Computed values

According to LAK on r2SCAN geometries, an In atom (bonded to 5 O; 3.02 Å from the defect) at an O vacancy holding one H (charge +1; as H on metal; the missing O was bonded to 3 In; nearest metals In at 2.2 Å, In at 2.2 Å, In at 3.0 Å, Zn at 3.2 Å and In at 3.7 Å) in InGaZnO4 (amorphous, low density, 4.75 g/cm³) (remark: such values missed their lab check, which had only other elements; a learned potential made the glass) has a quadrupole coupling C_Q of ¹¹⁵In of 374 MHz.